Simulation summary

| formula | space group | theory | ⟨V_Bader⟩(Bi) [Å^3] | ⟨V_Bader⟩(Se) [Å^3] |
|---|---|---|---|---|
| Bi2Se3 | P2_1/m, no. 11 | r2SCAN+rVV10 | 24.1 | 35.1 |